Formula  Theory  Smallest cross-interface atomic separation [Å]  Interface dipole Δ [eV]
TiAl (110) [P4/mmm]/InSe (0001) [P6̄m2] junction  r²SCAN+rVV10  2.53  -0.879